First-principles data

AuIrNb$_{6}$ (#200) by r²SCAN -> interband ε2 (0.5 eV) 130, interband ε2 (0.75 eV) 76, interband ε2 (1 eV) 67, interband ε2 (1.25 eV) 55, interband ε2 (1.5 eV) 48, interband ε2 (2 eV) 33
MnZnS$_{2}$ (#156) by r²SCAN -> volume 20.5 Å³ per atom
Sr2Ni3Zn2 (C2/m) by r²SCAN -> permittivity at 633 nm (ε1) -5.6, permittivity at 633 nm (ε2) 14
InBiS$_{2}$ (#166) by HSE -> calculated band gap 0.00 eV
sodium magnesium phosphate (#62) by r2SCAN shifted to the HSE06 gap -> refractive index at 589 nm (along a) 1.58, refractive index at 589 nm (along b) 1.57, refractive index at 589 nm (along c) 1.59
InGa2UCl8 (P2/m) by r2SCAN+rVV10 -> nearest neighbours (U–Cl) 2.50 Å, nearest neighbours (Ga–Cl) 2.59 Å, nearest neighbours (In–Cl) 3.04 Å
Au$_{2}$LaGeSi (#107) by r²SCAN -> mean Bader basin volume (La) 21.8 Å³, mean Bader basin volume (Au) 22.4 Å³, mean Bader basin volume (Ge) 19.4 Å³, mean Bader basin volume (Si) 15.2 Å³
K2CdZnF6 (Fm-3m) by HSE -> calculated band gap 5.60 eV
Ra$_{2}$PBr (#166) by r2SCAN+rVV10 -> field gradient Vzz (Ra) 10.3 ×10²¹ V/m², field gradient's asymmetry (Ra) 0.00, field gradient Vzz (P) 1.06 ×10²¹ V/m², field gradient's asymmetry (P) 0.00, field gradient Vzz (Br) -1.27 ×10²¹ V/m², field gradient's asymmetry (Br) 0.00
Cu$_{2}$Pt$_{3}$Sr (#191) by r²SCAN -> electrons per atom (filled shells, Pt 5d) 9.2, band centre from the Fermi level (filled shells, Pt 5d) -3.03 eV, electrons per atom (filled shells, Cu 3d) 9.8, band centre from the Fermi level (filled shells, Cu 3d) -2.47 eV
Li$_{2}$B$_{2}$Se$_{5}$ (#15) by r²SCAN -> energy above hull 0.0 meV/atom, cohesive energy 3.74 eV/atom, density 4.27 g/cm³
Co$_{4}$BiO$_{8}$ (#12) by r2SCAN+U -> electrons per atom (filled shells, Bi 6s) 1.8, band centre from the valence band top (filled shells, Bi 6s) -9.27 eV, electrons per atom (filled shells, Bi 6p) 1.1, band centre from the valence band top (filled shells, Bi 6p) -4.91 eV, electrons per atom (filled shells, Co 3d) 7.1, band centre from the valence band top (filled shells, Co 3d) -2.86 eV
PaScLi$_{2}$Te$_{4}$ (#10) by r2SCAN+rVV10 -> nearest neighbours (Li–Te) 2.93 Å, nearest neighbours (Sc–Te) 2.97 Å, nearest neighbours (Pa–Te) 3.08 Å
AuCuPd$_{2}$ (#123) by r²SCAN -> interband ε2 (3 eV) 10, interband ε2 (5 eV) 5.4
Mn$_{2}$MgRb$_{3}$F$_{9}$ (#164) by HSE -> calculated band gap 5.91 eV
Al$_{2}$Os$_{2}$GdB (#123) by r²SCAN -> quadrupole coupling size (Al) 3.66 MHz, highest NQR line (Al) 1.10 MHz, field gradient Vzz (B) 1.87 ×10²¹ V/m², field gradient's asymmetry (B) 0.00, quadrupole coupling size (B) 1.83 MHz, highest NQR line (B) 0.916 MHz
Ti$_{2}$CaSrGe$_{2}$O$_{10}$ (#4) by r²SCAN -> volume 12.4 Å³ per atom
Ba$_{2}$F$_{5}$ (#72) by r²SCAN -> bulk modulus 62 GPa
Ca3NbO6 (P21/c) by r²SCAN -> volume 13.3 Å³ per atom
Al$_{4}$Pt$_{2}$Hf$_{3}$ (#12) by r²SCAN -> nearest neighbours (Pt–Al) 2.52 Å, nearest neighbours (Hf–Pt) 2.79 Å, nearest neighbours (Hf–Al) 2.84 Å
In$_{2}$Pb$_{2}$Si$_{2}$O$_{9}$ (#33) by r²SCAN -> energy of formation -2.21 eV per atom
Pt$_{5}$Rh$_{2}$Co (#69) by r²SCAN -> states at the Fermi level 1.03 per eV per atom
Y2BiPuO8 (Cmmm) by r2SCAN+U -> net moment 0.00 μB per atom
Sc$_{4}$SiSe$_{3}$ (#139) by r²SCAN -> reflectance (450 nm) 34 %, reflectance (550 nm) 34 %, reflectance (633 nm) 33 %, reflectance (650 nm) 33 %
TcLi$_{2}$Na$_{3}$O$_{6}$ (#12) by r²SCAN -> mean Bader charge (Na) 0.87 e, mean Bader charge (Li) 0.91 e, mean Bader charge (Tc) 2.73 e, mean Bader charge (O) -1.19 e
Ta2AlC MAX phase (P63/mmc) by r²SCAN (remark: metallic, and in good metals electrons carry most of the heat) -> electronic thermal conductivity by Wiedemann Franz at 300 K 55 W/(m K), bulk over shear modulus 1.61, longitudinal sound speed 5.71 km/s, transverse sound speed 3.33 km/s, mean sound speed 3.69 km/s, Debye temperature 453 K, minimum lattice thermal conductivity 1.2 W/(m K) [lab value: longitudinal speed of sound = 5350 m/s (211 MAX phase), transverse speed of sound = 3250 m/s (211 MAX phase), Debye temperature = 326 K (211 MAX phase, calorimetric)]
Ru$_{3}$FeSc$_{2}$ (#166) by r²SCAN -> states at the Fermi level 0.69 per eV per atom
NbTl$_{3}$Se$_{3}$S (#160) by r2SCAN+rVV10 -> mean Bader charge (Tl) 0.57 e, mean Bader charge (Nb) 1.73 e, mean Bader charge (Se) -0.85 e, mean Bader charge (S) -0.91 e
MgRb$_{3}$Br$_{5}$ (#140) by r2SCAN+rVV10 shifted to the HSE06 gap -> refractive index at long wavelengths 1.68, electronic permittivity 2.82, refractive index at 589 nm 1.70, birefringence at long wavelengths 0.002, birefringence at 589 nm 0.002, Abbe number 38
Sn$_{4}$ZnNi$_{3}$La$_{2}$ (#115) by r²SCAN -> states at the Fermi level 0.46 per eV per atom
HfCl$_{2}$F$_{2}$ (#13) by HSE -> calculated least direct gap 5.99 eV, calculated band gap with spin-orbit coupling 5.97 eV, calculated least direct gap with spin-orbit coupling 5.97 eV
Ga$_{2}$ZnIr$_{2}$TiLi$_{2}$ (#115) by r²SCAN -> field gradient's asymmetry (Zn) 0.00, quadrupole coupling size (Zn) 4.33 MHz, highest NQR line (Zn) 1.30 MHz